DFT results

When an isolated neutral C–Te atom pair (lowest-lying electronic state obtained) is calculated with scalar-relativistic r2SCAN, the highest occupied molecular orbital energy at a separation of 1.6 Å is -6.13 eV and the highest occupied molecular orbital energy at a separation of 1.8 Å is -6.74 eV.
We ran scalar-relativistic r2SCAN on an isolated neutral Li–Se atom pair (lowest-lying electronic state obtained) and found that its highest occupied molecular orbital energy at a separation of 0.8 Å is -4.22 eV, its highest occupied molecular orbital energy at a separation of 0.9 Å is -4.18 eV, its highest occupied molecular orbital energy at a separation of 1 Å is -4.18 eV, its highest occupied molecular orbital energy at a separation of 1.1 Å is -4.39 eV, its highest occupied molecular orbital energy at a separation of 1.2 Å is -4.99 eV and its highest occupied molecular orbital energy at a separation of 1.3 Å is -5.64 eV.
We ran scalar-relativistic r2SCAN on neutral atomic nickel in the gas phase (lowest-energy spin-unrestricted solution found) (remark: depends on how its open shell is filled) and found that its highest occupied orbital energy is -4.99 eV.
We ran scalar-relativistic r2SCAN on an isolated pair of neutral Se and Rb atoms (lowest electronic state found) and found that its highest occupied molecular orbital energy at a separation of 0.3 Å is -4.02 eV, its highest occupied molecular orbital energy at a separation of 0.35 Å is -3.68 eV, its highest occupied molecular orbital energy at a separation of 0.4 Å is -2.90 eV, its highest occupied molecular orbital energy at a separation of 0.45 Å is -3.37 eV, its highest occupied molecular orbital energy at a separation of 0.5 Å is -4.14 eV and its highest occupied molecular orbital energy at a separation of 0.6 Å is -3.40 eV.
When an isolated neutral O–Nb atom pair (lowest-lying electronic state obtained) is calculated with scalar-relativistic r2SCAN, the highest occupied molecular orbital energy at a separation of 0.15 Å is -2.95 eV, the highest occupied molecular orbital energy at a separation of 0.2 Å is -5.09 eV, the highest occupied molecular orbital energy at a separation of 0.25 Å is -4.66 eV, the highest occupied molecular orbital energy at a separation of 0.3 Å is -4.20 eV, the highest occupied molecular orbital energy at a separation of 0.35 Å is -4.00 eV and the highest occupied molecular orbital energy at a separation of 0.4 Å is -3.94 eV.
When an isolated neutral Rb–W atom pair (lowest-lying electronic state obtained) is calculated with scalar-relativistic r2SCAN, the highest occupied molecular orbital energy at a separation of 0.35 Å is -2.56 eV, the highest occupied molecular orbital energy at a separation of 0.4 Å is -3.97 eV, the highest occupied molecular orbital energy at a separation of 0.45 Å is -4.85 eV, the highest occupied molecular orbital energy at a separation of 0.5 Å is -4.92 eV, the highest occupied molecular orbital energy at a separation of 0.6 Å is -4.83 eV and the highest occupied molecular orbital energy at a separation of 0.7 Å is -4.73 eV.
When an isolated neutral Ge–Pb atom pair (lowest-lying electronic state obtained) is calculated with scalar-relativistic r2SCAN, the highest occupied molecular orbital energy at a separation of 0.8 Å is -2.81 eV, the highest occupied molecular orbital energy at a separation of 0.9 Å is -5.64 eV, the highest occupied molecular orbital energy at a separation of 1 Å is -7.37 eV, the highest occupied molecular orbital energy at a separation of 1.1 Å is -6.99 eV, the highest occupied molecular orbital energy at a separation of 1.2 Å is -6.69 eV and the highest occupied molecular orbital energy at a separation of 1.3 Å is -6.45 eV.
We ran scalar-relativistic r2SCAN on an isolated neutral Ne–Lu atom pair (lowest-lying electronic state obtained) and found that its highest occupied molecular orbital energy at a separation of 0.25 Å is -3.11 eV, its highest occupied molecular orbital energy at a separation of 0.3 Å is -3.35 eV, its highest occupied molecular orbital energy at a separation of 0.35 Å is -4.36 eV, its highest occupied molecular orbital energy at a separation of 0.4 Å is -5.44 eV, its highest occupied molecular orbital energy at a separation of 0.45 Å is -4.56 eV and its highest occupied molecular orbital energy at a separation of 0.5 Å is -3.80 eV.
When an isolated neutral Ne–Se atom pair (lowest-lying electronic state obtained) is calculated with scalar-relativistic r2SCAN, the highest occupied molecular orbital energy at a separation of 0.15 Å is -4.17 eV, the highest occupied molecular orbital energy at a separation of 0.2 Å is -4.09 eV, the highest occupied molecular orbital energy at a separation of 0.25 Å is -3.61 eV, the highest occupied molecular orbital energy at a separation of 0.3 Å is -4.04 eV, the highest occupied molecular orbital energy at a separation of 0.35 Å is -4.95 eV and the highest occupied molecular orbital energy at a separation of 0.4 Å is -6.15 eV.
We ran scalar-relativistic r2SCAN on an isolated neutral P–Kr atom pair (lowest-lying electronic state obtained) and found that its highest occupied molecular orbital energy at a separation of 0.2 Å is -4.71 eV, its highest occupied molecular orbital energy at a separation of 0.25 Å is -4.64 eV, its highest occupied molecular orbital energy at a separation of 0.3 Å is -4.85 eV, its highest occupied molecular orbital energy at a separation of 0.35 Å is -3.70 eV, its highest occupied molecular orbital energy at a separation of 0.4 Å is -3.42 eV and its highest occupied molecular orbital energy at a separation of 0.45 Å is -3.16 eV.
When an isolated neutral Ta–W atom pair (lowest-lying electronic state obtained) is calculated with scalar-relativistic r2SCAN, the highest occupied molecular orbital energy at a separation of 0.45 Å is -3.21 eV, the highest occupied molecular orbital energy at a separation of 0.5 Å is -2.93 eV, the highest occupied molecular orbital energy at a separation of 0.6 Å is -1.74 eV, the highest occupied molecular orbital energy at a separation of 0.7 Å is -1.81 eV, the highest occupied molecular orbital energy at a separation of 0.8 Å is -2.44 eV and the highest occupied molecular orbital energy at a separation of 0.9 Å is -2.69 eV.
When an isolated neutral Ti–Mn atom pair (lowest-lying electronic state obtained) is calculated with scalar-relativistic r2SCAN, the highest occupied molecular orbital energy at a separation of 0.2 Å is -4.24 eV, the highest occupied molecular orbital energy at a separation of 0.25 Å is -3.35 eV, the highest occupied molecular orbital energy at a separation of 0.3 Å is -4.46 eV, the highest occupied molecular orbital energy at a separation of 0.35 Å is -4.14 eV, the highest occupied molecular orbital energy at a separation of 0.4 Å is -4.49 eV and the highest occupied molecular orbital energy at a separation of 0.45 Å is -4.77 eV.